Simulation summary

[r2SCAN, against HSE06's band edges] layered perovskite La2Ti2O7 (space group P21, #4), substitutional Ta impurity at the Ti site: donor level below the CBM = 0.37 eV, depth of the deepest CTL from the closest band edge = 0.37 eV
[r2SCAN, against HSE06's band edges] PdSi64 (space group P-43m, #215), interstitial H: donor level below the CBM = 0.26 eV, depth of the deepest CTL from the closest band edge = 0.26 eV, acceptor transition level relative to the valence band maximum = 0.95 eV, E_f(H_i⁺, EF = E_VBM) = 1.01 eV
[r2SCAN+rVV10, against HSE06's band edges] MgHgZn2Se4 (space group I-42m, #121), interstitial O: donor level below the CBM = 1.90 eV, acceptor transition level relative to the valence band maximum = 1.62 eV, depth of the deepest CTL from the closest band edge = 0.36 eV
[r2SCAN, against HSE06's band edges] BaSn3O4 (space group P-62c, #190), interstitial Cu: donor level below the CBM = 1.00 eV, acceptor transition level relative to the valence band maximum = 1.90 eV, depth of the deepest CTL from the closest band edge = 1.00 eV